Simulation summary

ScAl3N4(10-1) slab [Cm]; DFT-r2SCAN (remark: from the mean of two faces 1.8 eV apart); electron affinity (semilocal DFT): 1.19 eV; ionisation energy I at the semilocal level: 5.45 eV
Ga2AlN3(010) slab [Imm2]; r²SCAN+rVV10; electron affinity (semilocal DFT): 3.33 eV; ionisation energy I at the semilocal level: 6.27 eV
CdInPS(01-18) slab [R3m]; r²SCAN+rVV10; electron affinity (semilocal DFT): 4.43 eV; ionisation energy I at the semilocal level: 5.66 eV
holmium oxide telluride (Ho2O2Te) [I4/mmm], (001) surface plane; r²SCAN+rVV10 (remark: 4f levels left out); electron affinity (semilocal DFT): 4.86 eV; ionisation energy I at the semilocal level: 6.24 eV
La2Ti3O9(31-1) slab [C2/m]; r²SCAN+rVV10 (remark: from the mean of two faces 1.8 eV apart; a learned potential puts a cut that couldn't be used 0.09 J/m² lower; the crystal distorts in a learned potential); electron affinity (semilocal DFT): 3.25 eV; ionisation energy I at the semilocal level: 5.74 eV
colquiriite-type LiCaGaF6(10-10) slab; r²SCAN+rVV10 (remark: about 0.5 eV more on a face of like energy); electron affinity (semilocal DFT): 2.11 eV; ionisation energy I at the semilocal level: 9.78 eV
K4P2O7 [P63/mmc], (10-10) surface; DFT-r2SCAN (remark: the crystal distorts in a learned potential); electron affinity (semilocal DFT): -0.11 eV
ZnBe2Te3 [Cc], (010) surface; r²SCAN+rVV10; electron affinity (semilocal DFT): 3.09 eV; ionisation energy I at the semilocal level: 5.42 eV
Ag2HgSiTe2Se2(100) slab [C2]; r²SCAN+rVV10; electron affinity (semilocal DFT): 4.30 eV; ionisation energy I at the semilocal level: 4.90 eV
BiAsSe3(0001) slab [R3m]; r²SCAN+rVV10; electron affinity (semilocal DFT): 5.08 eV; ionisation energy I at the semilocal level: 5.49 eV
Mg2Ni2Ta2O9(0001) slab [P-3c1]; r²SCAN+U+rVV10; electron affinity (semilocal DFT): 1.85 eV; ionisation energy I at the semilocal level: 5.84 eV
Ba2(O2)F2(001) slab [C2/m]; r²SCAN+rVV10 (remark: about 0.9 eV less on a face of like energy); electron affinity (semilocal DFT): 1.27 eV; ionisation energy I at the semilocal level: 5.09 eV
CuGaSeS [I212121], (110) surface; r²SCAN+rVV10; electron affinity (semilocal DFT): 4.29 eV; ionisation energy I at the semilocal level: 5.23 eV
Ba4Zr3O10(001) slab [I4/mmm]; DFT-r2SCAN; electron affinity (semilocal DFT): 0.35 eV; ionisation energy I at the semilocal level: 4.08 eV
Hg2CdSeS2(100) slab [Cmc21]; r²SCAN+rVV10; electron affinity (semilocal DFT): 4.96 eV; ionisation energy I at the semilocal level: 5.21 eV
MgBe2Se3(33-1) slab [Cc]; r²SCAN+rVV10; electron affinity (semilocal DFT): 3.14 eV; ionisation energy I at the semilocal level: 6.25 eV